Calculated properties

formula & space group & case & theory & remark & electron affinity [eV] & experiment \\
\hline
TiSnO4 & I-4m2 & (100) surface, 5.8 Å film & AM05 & - & 4.23 & - \\
MgZnO$_2$ (magnesium zinc oxide) & R$\bar{3}$m & (11$\bar{2}$0) surface plane, 7.6 Å slab & PBE+D3 & - & 3.90 & - \\
K1 Sb1 Se2 & P2/c & (001) surface plane, 12.5 Å slab & rev-vdW-DF2 & - & 3.92 & - \\
AgPS3 & C2/m & (010) surface, 10.1 Å film & RPBE & - & 3.54 & - \\
CuPt-ordered GaAlAs$_2$ & - & (11$\bar{2}$0) surface plane, 8.0 Å slab & DFT-HSE06 & - & 3.90 & - \\
hafnium silicate & Pmn2$_1$ & (100) surface plane, 6.0 Å slab & DFT-r2SCAN & - & 2.87 & - \\
Pb$_4$SnTe$_5$ (lead tin telluride) & R$\bar{3}$m & (11$\bar{2}$0) surface plane, 4.5 Å slab & DFT-HSE06 & - & 3.47 & - \\
NaAgO (sodium silver oxide) & F$\bar{4}$3m & (110) surface plane, 10.1 Å slab & DFT-r2SCAN & - & 3.45 & - \\
WMoSeTe3 & P21/m & sheet, 1 layer & rev-vdW-DF2 & doubtful & 3.70 & - \\
SiC & P-6m2 & (11-20) surface, 10.8 Å film & SCAN & - & 4.41 & SiC (4H, P63mc): electron affinity 3.2 eV \\
Al2 As1 P1 & P3m1 & (11$\bar{2}$0) surface plane, 9.8 Å slab & DFT (LDA) & - & 4.14 & - \\
open-framework silicon (Si24) & - & (001) surface plane, 6.3-Å-thick slab passivated with hydrogen & DFT-HSE06 & - & 3.52 & - \\